Zr2CSb2 in P63/mmc, #194 / r2SCAN meta-GGA / net spin moment 0.00 μB/atom
La3Si6N11 in P4bm, #100 / r2SCAN meta-GGA / net spin moment 0.00 μB/atom
Ti3V2Ge3 in P63/mcm, #193 / r2SCAN meta-GGA / net spin moment 0.00 μB/atom
RbNbO3 in P2/c, #13 / r2SCAN meta-GGA / net spin moment 0.00 μB/atom
Ba3SrPt3Si20 in Pm-3n, #223 / r2SCAN meta-GGA / net spin moment 0.00 μB/atom
L12 TaCo3 in Pm-3m, #221 / r2SCAN meta-GGA / net spin moment 0.46 μB/atom
TiV2Tc2Co in Pmma / r2SCAN meta-GGA (remark: the magnetic order is undecided) / net spin moment 0.00 μB/atom
Ta3NbW2Re4 in I4/mmm, #139 / r2SCAN meta-GGA / net spin moment 0.00 μB/atom
Co15Ru15In2Al28 in P4/mmm, #123 / r2SCAN meta-GGA / net spin moment 0.00 μB/atom
Li3MoO4 in I-42m / r2SCAN+U / net spin moment 0.00 μB/atom
Na2LiAlH6 in P21/c, #14 / r2SCAN meta-GGA / net spin moment 0.00 μB/atom
Tl3TeO3F3 in R3m, #160 / r2SCAN meta-GGA / net spin moment 0.00 μB/atom